DFT results

[GFN1-xTB (tight binding)] GeSi3 in C2/m: cell volume per atom = 22.5 A^3/atom
[SevenNet-l3i5 (machine-learned potential)] InAl₄Sb₅ in I4̄, No. 82: cell volume per atom = 31.4 A^3/atom
[DFT-HSE06] ScPt2Ga in I-4m2: cell volume per atom = 16.0 A^3/atom
[DFT-r2SCAN] Ti₂CrMn₂Fe in C2/m, No. 12 (remark: doubtful): cell volume per atom = 13.5 A^3/atom
[HSE12s+SOC] Ba₂CoAgC in P4/mmm, No. 123 (remark: doubtful: the cells may be in different spin or electronic states, so their differences needn't come from the stated change): cell volume per atom = 26.2 A^3/atom
[DFT-HSE06] BeCdSi2P4 in I-4: cell volume per atom = 18.8 A^3/atom
[DFT-PBEsol] AuGeBi in P3m1, No. 156: cell volume per atom = 23.2 A^3/atom
[DFT-PBEsol] Ti₃MoCuNi in I4/mmm, No. 139: cell volume per atom = 14.2 A^3/atom
[DFT-PBEsol] Be₂Mg₂STe₃ in P4̄m2, No. 115: cell volume per atom = 24.8 A^3/atom
[MACE-MPA-0 (machine-learned potential)] La6CuNi3 in Amm2: cell volume per atom = 26.0 A^3/atom
[r2SCAN+D3(BJ)-ATM] Na₃AlAsP in C2/m, No. 12: cell volume per atom = 22.6 A^3/atom
[MEAM (force field)] Pt₇Ni₂ in P3̄1m, No. 162, at 7.5 gigapascals: cell volume per atom = 13.9 A^3/atom
[PET-MAD-S 1.6 (machine-learned potential)] MgCuTe₂ in Amm2, No. 38: cell volume per atom = 25.4 A^3/atom
[SevenNet-0+D3(BJ) (machine-learned potential)] In₂Ga₂Se₂STe in Cm, No. 8: cell volume per atom = 27.6 A^3/atom
[DFT-HSE06] PdPtAgGa in I4/mmm, No. 139, (001) plane strained biaxially by -1%: cell volume per atom = 15.3 A^3/atom
[HSE12s] LuNi4Al in F-43m: cell volume per atom = 13.1 A^3/atom